Calculated properties

r2SCAN+rVV10 predicts that a Cl atom (bonded to 3 Ru of the surface; one of 2 alike) of reacted Si2Cl6 (split into Cl4Si2 (on O and Ru) and 2 × Cl (on Ru)) on O(2×2)/Ru(0001) surface with hcp-site O at 1/4 ML coverage (areal coverage of 0.99 per square nanometer) (remark: other products may be lower) has a shortest bond length Cl-Ru (to the surface) of 2.44 Å, a longest bond length Cl-Ru (to the surface) of 2.57 Å and a height above the adsorbate-free surface's top heavy atom of 0.8 Å.